DFT results

## α-cristobalite SiO2(101) at a single-silanol coverage of 4.9 groups/nm², etch step (*O)Si(CH3)3 + HF(g) + NH3(g) → *OH + NH3(g) + SiF(CH3)3(g) (HF breaking the last Si-O back bond, with NH3 as the proton's relay), A_cell = 1.63 nm²
rev-vdW-DF2//r2SCAN+rVV10 results
remark: r2SCAN+rVV10 missed its lab check on barriers; a higher saddle may lie on the way; a lower path may exist; other bonds change too; the saddle covers only a later part of the step
barrier height ΔE‡ above the adsorbed pre-reaction complex: 1.26 eV
transition-state energy minus the sum of the isolated reactant energies: -0.30 eV
effective barrier (largest energy rise from an earlier to a later state along the pathway, including desorption): 1.53 eV

## gaseous N,N'-di-tert-butylacetamidine (HtBu-amd), N atom (bonded to 2 C), free molecule
r2SCAN+rVV10 results
d_min(N–C): 1.28 Å
length of the longest nitrogen–carbon bond: 1.46 Å

## Ga-P bond breaking by acid hydrolysis (H3O⁺, aqueous) in the Ga(OH)2(H2O)-PH2 cluster model of GaP, 4 more waters included explicitly, 1 mol dm⁻³ etchant, proceeds by hydrolysis
ωB97M-V/SMD//B3LYP-D4 results
remark: this method missed its lab check; the metal has fewer neighbors than in many solids, so may react far more easily than its film; the metal may hold too few waters; ωB97M-V's barriers on metals are below measured ones
Gibbs free energy of activation ΔG‡ at 25 °C for the greatest climb from the reactants or any previously reached minimum: 70.5 kJ mol⁻¹
lg(k/s⁻¹) per bond from Eyring theory at 25 °C and c(etchant) = 1 mol/L: 0.4

## the gas-phase ion-pair formation e⁻ + CrOBr → CrO⁺ + Br⁻ + e⁻
CCSD(T)//ωB97X-D3(BJ) results
remark: not checked against measurements; some of this molecule's thresholds have a large triples correction; spin-contaminated
thermodynamic threshold (T = 0 K): 8.72 eV

## wurtzite ZnO containing 66.7 at.% magnesium relative to total cations, (0001)-oriented film at 0% epitaxial strain, biaxial, one Mg32Zn16O48 special quasirandom structure, uniform switching through the hexagonal layered (h-BN-type) phase
DFT (PBEsol) results
remark: the same calculation in r2SCAN+rVV10 missed its lab check; real films switch at far lower fields
intrinsic coercive field from the maximum slope of the switching path, forward: 19.2 MV/cm
intrinsic E_c from the steepest slope of the path (backward): 18.9 MV/cm

## Ir on Pt's site beside a vacancy of Se in free-standing monolayer 1T-PtSe2
r2SCAN+rVV10 results
remark: depends on the cell's size; not checked against measurements
formation energy when neutral (from fcc Ir, fcc Pt and solid Se): 2.68 eV

## the gas-phase dissociative electron attachment e⁻ + InMe(NH2) → InMe + NH2⁻
B2GP-PLYP-D3(BJ)//ωB97X-D3(BJ) results
remark: not checked against measurements
thermodynamic threshold (T = 0 K): 0.93 eV

## gas-phase electron-impact dissociative ionization SnF3I + e⁻ → I⁺ + SnF3 + 2e⁻
ωB97M-V//ωB97X-D3(BJ) results
remark: not checked against measurements
thermodynamic threshold (T = 0 K): 12.71 eV

## monoclinic HfO2 (space group P21/c), N on O's site next to N on O's site, charge +2, at a 3-fold site of O, C1 symmetry, local vibrational mode: the only one, mainly a stretch of N-N
RPBE at r2SCAN's lattice results
remark: its lab check passed, but had no case like this; the ground state's spin is unsure
harmonic wavenumber: 1419 cm⁻¹

## 3R-Nb2CS2, crystal structure from r2SCAN
r2SCAN with spin–orbit coupling + Boltzmann transport with a constant mean free path results
remark: not checked against measurements; without dispersion, so weakly bound layers or chains may lie too far apart
transverse ordinary magnetoresistance Δρ/ρ_0 (three-axis mean, B × mean free path = 100 T·nm): 1.5 %
transverse ordinary magnetoresistance Δρ/ρ_0 (three-axis mean, B × mean free path = 1000 T·nm): 53 %
three-axis-averaged longitudinal orbital magnetoresistance at Bλ = 100 T·nm: 0.75 %
three-axis-averaged longitudinal orbital magnetoresistance at Bλ = 1000 T·nm: 21 %

## the gas-phase dissociation Al(CH2Ph)Cl2⁺ → AlCl2⁺ + CH2Ph
ωB97M-V//ωB97X-D3(BJ) results
remark: not checked against measurements
0 K dissociation energy: 2.59 eV

## zinc-blende GeSi (space group F-43m), Zr on Ge's site
DFT (r2SCAN) results
Q_Bader(Zr), q = 0: 1.38 e

## a single Mo adatom on Ir(100)
transition-state theory on RPBE with r2SCAN+rVV10's prefactor results
remark: the same calculation in r2SCAN+rVV10 missed its lab check on barriers; the prefactor is assumed, and may be tenfold off
k_ex per path, adatom ↔ surface atom (T = 25 °C): 0.0035 s⁻¹
k_ex per path, adatom ↔ surface atom (T = 100 °C): 3.7 s⁻¹
k_ex per path, adatom ↔ surface atom (T = 250 °C): 10000 s⁻¹
k_ex per path, adatom ↔ surface atom (T = 400 °C): 820000 s⁻¹

## amorphous 2:1:3 indium-gallium-zinc oxide, O atom (bonded to 1 In, 1 Ga and 2 Zn; 2.98 Å from the defect) at interstitial H (charge +1; as a hydroxyl; nearest metals Zn at 2.4 Å, Zn at 2.4 Å, In at 2.7 Å, In at 2.8 Å and In at 2.8 Å)
LAK on r2SCAN geometries results
remark: such values missed their lab check; a learned potential made the glass; the sign means little, as η is near 1
¹⁷O QCC (C_Q): -2.06 MHz

## the reaction Al(acac)Cl2* → Al(acac)Cl* + Cl* on Al/Rh-terminated RhAl(110), acac: acetylacetonate
harmonic transition-state theory on optB88-vdW//rev-vdW-DF2 results
remark: the same calculation in rev-vdW-DF2 missed its lab check on barriers
log10 of the forward rate constant in s⁻¹ at 200 °C: 8.1
log10 of the forward rate constant in s⁻¹ at 300 °C: 8.9
log10 of the forward rate constant in s⁻¹ at 400 °C: 9.5
log10 of the backward rate constant in site⁻¹ s⁻¹ at 300 °C and unit coverages: 6.7
log10 of the reactive sticking coefficient at 300 °C: 0.0

## monocation [Sr(NH3)(OH)(H2O)5]⁺ in water solution, spin singlet, pentagonal-bipyramidal coordination
B3LYP-D4/C-PCM with no outer waters results
d(Sr–NH3): 2.719 Å
d(Sr–OH): 2.351 Å
shortest Sr–O(water) distance: 2.621 Å
Sr–H2O bond length (max): 2.639 Å